Simulation summary

crystal & symmetry & system & functional & volume per atom [A^3/atom] \\
\hline
AuAg$_{2}$Pd$_{9}$ & P$\bar{3}$m1 & - & DFT-PBEsol & 15 \\
Al$_{2}$Cd$_{2}$S$_{2}$Se$_{3}$ & P$\bar{3}$m1 & - & PET-MAD-S 1.6+D3(BJ) (machine-learned potential) & 23 \\
ZnPt$_{3}$V$_{2}$ & P4/mmm & -1.5% uniaxial deformation along [001] & DFT-PBEsol & 14 \\
Zn$_{3}$CdMg$_{2}$Te$_{6}$ & P3m1 & biaxial ε$_{∥}$ = +1.6%, (0001) plane & PET-OMat-S (machine-learned potential) & 33 \\